Crystal  Space group  System  Method  Remark  Average volume per atom [Å³/atom]
AgFeOS  R3m, #160  -  MACE-MPA-0 (machine-learned potential)  doubtful: it relaxed to a cell whose proportions differ from the given one's by over 8%  14.5
PtPdSi (platinum palladium silicide)  F-43m, #216  (001)-plane biaxial strain: +1.5%  BLYP  -  16.8